First-principles data

A v$_\text{C}^{0}$ center in HfC (hafnium monocarbide) (Fm$\bar{3}$m, No. 225) (C chemical potential set to that of the pure element) was studied in r²SCAN+rVV10 on rescaled r²SCAN geometries (remark: not checked against measurements), where its defect formation energy equals 1.5 eV.
an O vacancy holding one H in amorphous Ga-Zn oxide (Ga:Zn = 1:5) (mean over 5 sites with 1 Ga + 2 Zn around the site) was studied in HSE (remark: a learned potential made the glass; not checked against measurements; the RPA puts such levels lower in energy; some of its traps are shallow in r2SCAN, and may ionise in a larger cell), where its transition level below conduction band (+1/-1) equals -0.64 eV and its transition level below conduction band (+1/-1, after any downhill hop at each charge) equals -0.73 eV.
Within r²SCAN ΔSCF on HSE06 geometries, a Si atom (bonded to 1 Cl at 2.06 Å and 3 Si at 2.32 to 2.41 Å; bonded to the added Cl; 0.8 Å into the Si from the interface) at a Si dangling bond (backed by three Si, a model of the Pb1 centre) with added Cl (charge 0; at the interface) in a stack of Si(001)–SiO$_2$ interface (remark: atoms' shifts narrowly missed their lab check; one small model of the interface; the frozen core made Si's shifts 12% too large in test molecules) is found to have a core-level Si 2p binding-energy shift (relative to the mean line inside the Si without the defect) of 0.91 eV.
Within PBEsol on HSE06 geometries, an O vacancy with added H (charge -1; 1.2 Å into the amorphous Al2O3 from the interface; nearest its centre are H at 0.0 Å, Al at 1.6 Å and Al at 1.7 Å) in a stack of a-Al$_2$O$_3$ on a-SiO$_2$ (remark: atoms' shifts narrowly missed their lab check; one small model of the interface; atoms move off their sites) is found to have an initial-state Al 2p binding-energy shift caused by the defect (one atom 1.6 Å from the defect's centre) of -0.49 eV, an initial-state Al 2p binding-energy shift caused by the defect (one atom 1.7 Å from the defect's centre) of -0.88 eV, an initial-state O 1s binding-energy shift caused by the defect (one atom 2.2 Å from the defect's centre) of -0.48 eV, an initial-state O 1s binding-energy shift caused by the defect (one atom 2.3 Å from the defect's centre, the lower in value of 2 sorts there) of -0.88 eV, an initial-state O 1s binding-energy shift caused by the defect (one atom 2.3 Å from the defect's centre, the higher in value of 2 sorts there) of -0.76 eV and an initial-state Si 2p binding-energy shift caused by the defect (one atom 2.4 Å from the defect's centre) of -0.48 eV.
Within scalar-relativistic PBE0, a single gas-phase pair of neutral Al and Ar atoms (most stable electronic state found, E = 0 for the dissociated atoms) (remark: not checked against measurements) is found to have an interaction energy (1.5 Å apart) of 10.98 eV, an interaction energy (1.6 Å apart) of 7.562 eV, an interaction energy (1.8 Å apart) of 3.735 eV, an interaction energy (2 Å apart) of 1.941 eV, an interaction energy (2.2 Å apart) of 1.039 eV and an interaction energy (2.4 Å apart) of 0.557 eV.
Within HISS, a Pt$_\text{Ga}$ center in GaAs (gallium(III) arsenide) (net magnetization 2 μB (q = +1), 3 μB (q = 0)) (remark: the spin is unsure; from an extrapolated curve; such barriers missed their lab check, and real ones can be far lower) is found to have a classical capture barrier from the configuration-coordinate curves (hole capture at charge 0) of 0.02 eV.
Within binary-encounter-Bethe (BEB) theory on Hartree-Fock orbitals with an ωB97M-V threshold, gaseous Cu(acac)(SMe2) (name: (acetylacetonato)(dimethyl sulfide)copper) (remark: not checked against measurements; its ionization threshold is unsure; Hartree-Fock's electronic state may differ from DFT's) is found to have a peak total electron-impact ionization cross section of 25.1 Å² and an electron energy at the peak of the ionization cross section of 88 eV.
One N2 molecule in Si$_4$O$_5$N$_2$ in non-crystalline form (at one cell's bottleneck, in a ring of 7 Si, 3 N and 4 O atoms, centred 2.18 Å from the nearest atom of the undisturbed glass, closest contact N to O 2.36 Å, at the transition state) was studied in r²SCAN+rVV10 (remark: a learned potential made the glass), where its harmonic wavenumber of the guest with the glass held still (highest mode) equals 2450 cm-1, its harmonic wavenumber of the guest with the glass held still (2nd highest mode) equals 430 cm-1, its harmonic wavenumber of the guest with the glass held still (3rd highest mode) equals 370 cm-1, its harmonic wavenumber of the guest with the glass held still (4th highest mode) equals 230 cm-1 and its harmonic wavenumber of the guest with the glass held still (5th highest mode) equals 140 cm-1.